First-principles data

RPBE//r2SCAN+rVV10 predicts that the reaction tBuCOOH → C5H9O2* + H* (by C-H scission; tBuCOOH = pivalic acid) on bare Mo(110) slab (1.12 nm² periodic slab model) (remark: not checked against measurements) has a ΔE, separated reactants → adsorbed products, annealed surface of 0.00 eV. optB88-vdW//rev-vdW-DF2 gives the reaction NH3* + F* → NH2* + HF* on Rh(111) precovered with 6.0 N per nm² (periodic surface cell of 1.01 square nanometres) (remark: not checked against measurements; the layer rearranges into a lower form than its reference; the layer has a lower arrangement that the search missed) a ΔE of reaction with adsorbates at infinite separation of 0.53 eV. r2SCAN+rVV10//rev-vdW-DF2 predicts that the reaction CH3OH* → CH2OH* + H* on Mo/N-terminated β-Mo2N(001) (remark: not checked against measurements; the program warned about an electronic state) has a ΔE of reaction with adsorbates at infinite separation of -0.21 eV. RPBE//rev-vdW-DF2 predicts that Al–Cl bond cleavage in Al(CH3CH(CH2)CH3)Cl* to give Al(CH3CH(CH2)CH3)* and Cl* on Al-terminated RuAl(100) (remark: this method puts whole depositions too far uphill) has a ΔE of reaction with adsorbates at infinite separation of 0.38 eV. HSE06-D3(BJ)//r2SCAN+rVV10 gives the reaction O-H* + MoF6 → O-MoF5* + HF at a full inhibitor layer of bis(dimethylamino)dimethylsilane (bound by SiMe2(NMe2)2 + H* → SiC4H12N* + C2H7N; 1.8 per nm²) on amorphous Al2O3 with 7.2 OH per 100 Å² of surface (1.11 nm² periodic slab model) (remark: not checked against measurements; one patch of a glass that a learned potential made; the slab has a lower form) a reaction energy before product desorption, relative to the separated reactants of -2.01 eV and a ΔEr for non-interacting reactants going to non-interacting products of -1.27 eV. optB88-vdW//r2SCAN+rVV10 predicts that the reaction W(CO)6 → WC6O6* (in which the surface's Si-N bond parts) on non-crystalline Si3N4 with 4.3 surface NH2 and 4.3 surface NH per square nanometer (1.16 nm² periodic slab model) (remark: not checked against measurements; its edge-sharing tetrahedra may be unusually reactive; one patch of a glass that a learned potential made; the slab has a lower form) has a reaction energy before product desorption, relative to the separated reactants of -1.10 eV. rev-vdW-DF2 predicts that CH3N(CH2)CH2* → CH3NCH2* + CH2* on Al/Sc-terminated Al3Sc(111) (remark: not checked against measurements) has a ΔE of reaction with adsorbates at infinite separation of -0.87 eV. HSE06-D3(BJ)//r2SCAN+rVV10 predicts that the reaction O-H* + HfCp(NMe2)3 → O-Hf(C5H5)(NMe2)2* + HNMe2 (HfCp(NMe2)3 = (cyclopentadienyl)tris(dimethylamido)hafnium) at a full inhibitor layer of (dimethylamino)trimethylsilane (bound by SiMe3(NMe2) + H* → SiC3H9* + C2H7N; 2.5 per nm²) on amorphous HfO2 with 6.7 OH per 100 Å² of surface (1.19 nm² periodic slab model) (remark: not checked against measurements; a surface atom is drawn up, over an unknown barrier; one patch of a glass that a learned potential made; other bonds change too; the separated products may be too high) has a ΔEr for non-interacting reactants going to non-interacting products of 0.05 eV.